Q: What does HISS give for a Sn substitutional on Si in β-Si3N4 (net magnetization 1 μB (q = -1), 0 μB (q = -2)) (remark: one charge is never the lowest (negative U); it has rearranged away from the named sites; one vibration describes it poorly; such values missed their lab check)?
A: The Huang Rhys factor (charge -1, from the geometry of charge -2) is 54, the effective phonon energy (charge -1, along the -1/-2 configuration coordinate) is 24 meV, the Huang Rhys factor (charge -2, from the geometry of charge -1) is 150, the effective phonon energy (charge -2, along the -1/-2 configuration coordinate) is 17 meV and the emission width at 0 K (hole capture at charge -2) is 0.43 eV.

Task: estimate the HISS result for a Sr substitutional on Hf in monoclinic HfO2 (net magnetization 0 μB (q = 0), 1 μB (q = -1), metastable geometry for q = -1) (remark: one charge is never the lowest (negative U); one vibration describes it poorly; from an extrapolated curve; such values missed their lab check).
Answer: Huang Rhys factor (charge 0, from the geometry of charge -1) 42

Task: estimate the HISS result for interstitial Cu in alpha-quartz SiO2 in P3221 (net spin 1 μB at charge +2 and 0 μB at charge +1, in a metastable form at charge +1) (remark: one vibration describes it poorly; such values missed their lab check).
Answer: Huang Rhys factor (charge +2, from the geometry of charge +1) 59, effective phonon energy (charge +2, along the +2/+1 configuration coordinate) 17 meV, Huang Rhys factor (charge +1, from the geometry of charge +2) 120, effective phonon energy (charge +1, along the +2/+1 configuration coordinate) 9 meV, emission width at 0 K (electron capture at charge +2) 0.50 eV and emission width at 0 K (hole capture at charge +1) 0.48 eV